Calculations on Cr2AsP [No. 59] with r2SCAN meta-GGA yield a nearest-neighbour Cr–P distance of 2.43 Å and a nearest-neighbour Cr–As distance of 2.57 Å. Calculations on NaScV2O7 [C2] with r2SCAN meta-GGA yield a nearest-neighbour V–O distance of 1.68 Å, a nearest-neighbour Sc–O distance of 2.09 Å and a nearest-neighbour Na–O distance of 2.32 Å.